Simulation summary

GGA-PBEsol gives the (11-20) KScO2 surface (space group P6_3/mmc, hexagonal) (8.0-Å-thick slab) a specific surface energy of 1.04 J/m2.